Calculated properties

La4Pt3Au (space group Pm-3m) by DFT (PBEsol) -> density of states within about 0.4 eV of the Fermi energy 0.487 states/eV per atom
ordered ScZr<sub>1.5</sub>Ti<sub>0.5</sub>NbC<sub>4</sub> (space group C2/m) by r2SCAN meta-GGA -> density of states within about 0.4 eV of the Fermi energy 0.167 states/eV per atom, E<sub>mix</sub> (ref. ScZr<sub>2</sub>NbC<sub>4</sub> and ScTi<sub>2</sub>NbC<sub>4</sub>, both Imma) 16.67 meV per atom
Zr<sub>3</sub>N<sub>2</sub> (space group Immm), neutral point defect V<sub>Zr</sub> (site 1 of 2), 35-atom cell by DFT (PBEsol) -> density of states within about 0.4 eV of the Fermi energy 0.466 states/eV per atom
TaW7 (space group R-3m), neutral B interstitial, 32-atom cell by HSE06 hybrid DFT -> density of states within about 0.4 eV of the Fermi energy 0.301 states/eV per atom
MnPdP (space group P4/nmm), neutral Pd vacancy, 24-atom cell by rVV10 -> density of states within about 0.4 eV of the Fermi energy 0.549 states/eV per atom, spin polarisation near the Fermi level -33.15 %, total spin magnetic moment of the cell 15.03 μ_B, highest spin moment of any atom 1.956 μ_B
Co<sub>3</sub>NiCu<sub>4</sub> (space group Amm2) by r2SCAN meta-GGA -> density of states within about 0.4 eV of the Fermi energy 0.714 states/eV per atom, spin polarisation near the Fermi level -60.78 %, highest spin moment of any atom 1.958 μ_B
V3Cr5 (space group Im-3m), neutral V-on-Cr antisite (next to 8 Cr), 32-atom cell by OFR2 -> density of states within about 0.4 eV of the Fermi energy 0.866 states/eV per atom
beta1-Cu<sub>3</sub>Al, point defect Zr<sub>Al</sub>, 1 in 8 by MS-PBEl -> density of states within about 0.4 eV of the Fermi energy 0.334 states/eV per atom
W<sub>3</sub>Ag (space group Pm-3m), point defect Cr<sub>W</sub>, 1 in 24 by optB88-vdW -> density of states within about 0.4 eV of the Fermi energy 0.617 states/eV per atom
PtBiSe (space group Pmn2<sub>1</sub>) by DFT (PBEsol) (remark: doubtful: the average over energy may be far from the value at the Fermi level itself, and can even change the other way) -> density of states within about 0.4 eV of the Fermi energy 0.452 states/eV per atom
Zr<sub>4</sub>MoIn<sub>3</sub> (space group P4/mmm) by r²SCAN+SOC -> density of states within about 0.4 eV of the Fermi energy 0.607 states/eV per atom
LaAu<sub>2</sub>AgAl<sub>2</sub> (space group P-3m1), neutral point defect V<sub>Ag</sub>, 24-atom cell by HSE12 -> density of states within about 0.4 eV of the Fermi energy 0.401 states/eV per atom
SrAu<sub>3</sub>Sn<sub>3</sub> (space group Pmmn) by r²SCAN+SOC -> density of states within about 0.4 eV of the Fermi energy 0.310 states/eV per atom
TiTaIr<sub>2</sub>Co<sub>4</sub> (space group P4mm), point defect Fe<sub>Ir</sub>, 1 in 8 by DFT (PBEsol) -> density of states within about 0.4 eV of the Fermi energy 1.066 states/eV per atom, spin polarisation near the Fermi level -1.82 %, total spin magnetic moment of the cell 1.272 μ_B, highest spin moment of any atom 1.549 μ_B
AgRh<sub>5</sub>Se<sub>8</sub> (space group I-4m2), neutral point defect V<sub>Rh</sub> (6-fold site), 28-atom cell by r2SCAN meta-GGA -> density of states within about 0.4 eV of the Fermi energy 0.519 states/eV per atom
Sr<sub>2</sub>MgAu<sub>4</sub>Ge<sub>3</sub> (space group P-4m2) by r2SCAN meta-GGA -> density of states within about 0.4 eV of the Fermi energy 0.383 states/eV per atom